formula, symmetry, theory, result
monoclinic Cd1 Hg5 Se2 Te4, Cm, MACE-MPA-0 (machine-learned potential), cell volume per atom 35 Å3/atom
tetragonal Hf1 In1 Ti1 Zn1, P4mm, MS-B86bl, DOS within ~0.2 eV of EF 0.976 states/eV per atom; average Fermi velocity 2.654 10⁵ m/s